DFT results

| Crystal | System | Method | Remark | Shortest F–Al bond length to the surface [Å] | Longest adsorbate–surface F–Al bond [Å] | Δz above the uppermost heavy atom of the adsorbate-free surface [Å] |
|---|---|---|---|---|---|---|
| Al2O3 (amorphous, 7.2 surface F per nm²) | F atom (bonded to 2 Al of the surface) of reacted XeF2 (split into Xe (with no bond to the surface) and 2 × F (on Al)), coverage 0.90 per nm² | r²SCAN+rVV10 | one small patch, and a learned potential made the glass; the surface is metastable, as it has a lower form; other products may be lower | 1.76 | 1.78 | -2.3 |